* Ta2NiAl3 (R-3m): hybrid DFT (HSE06) density of states within about 0.2 eV of the Fermi level 0.341 states/eV per atom, shear modulus (Hill average) 131.8 GPa, Young's modulus (Hill average) 318.5 GPa, elastic constant C11 345.5 GPa, elastic constant C12 82.41 GPa, elastic constant C13 100.2 GPa
* ScAl3C3 (P63/mmc): SCAN (remark: doubtful: it includes the strain energy of another functional's geometry) formation energy -0.5 eV per atom